Calculated properties

According to r2SCAN+rVV10, a free-standing (001) film of 3 cation layers cut from monoclinic (P21/c) HfO2 (bare) (remark: not checked against measurements; it may have no barrier to the lower form; only metastable) has a diagonal component of the surface stress tensor along the 5.09 Å cell edge (tension positive) of 2.27 N/m, a surface stress component perpendicular to the 5.09 Å axis (positive in tension) of 2.08 N/m and an unsigned shear surface stress along the cell's 5.09 Å side of 4.11 N/m.